{"formula": "Nb3FeSe6", "sg": "P6_322, hexagonal", "case": "(0001)-oriented surface", "xc": "r2SCAN", "surface energy [J/m²]": 0.49}
{"formula": "CuHfGe", "sg": "Pnma, orthorhombic", "case": "(112)-oriented surface", "xc": "r2SCAN", "work function [eV]": 4.37}
{"formula": "ZnSiAsP", "sg": "I2_12_12_1, orthorhombic", "xc": "r2SCAN", "computed band gap [eV]": 1.42}
{"formula": "CaPt4Ga2", "sg": "P42/mnm", "xc": "r2SCAN", "bulk modulus [GPa]": 163}
{"formula": "GaMgLiF6", "sg": "P4_2nm, tetragonal", "xc": "r2SCAN+rVV10", "density [g/cm³]": 3.83, "energy above competing phases [meV/atom]": -17, "cohesive energy [eV/atom]": 4.65}
{"formula": "Ca5Ge3O11", "sg": "P-1, triclinic", "xc": "HSE06", "computed least direct gap [eV]": 5.23}
{"formula": "Rh4SiAs3", "sg": "Pm, monoclinic", "xc": "r2SCAN", "bulk modulus [GPa]": 181}
{"formula": "hexagonal ReB2", "sg": "P63/mmc", "case": "(10-10) surface", "xc": "r2SCAN", "surface energy [J/m²]": 3.38}